Computed values

| Formula | Symmetry | System | Functional | Result |
|---|---|---|---|---|
| LiBC5 | Amm2 | (010) surface, 7.6 Å film | GGA-PBE | specific surface energy 3.2 J/m2 |
| ZnPS₃ | C2/m | nanosheet, 2 layers | GLLB-SC | hole eff. mass (directional harmonic avg.) 0.527 m0 |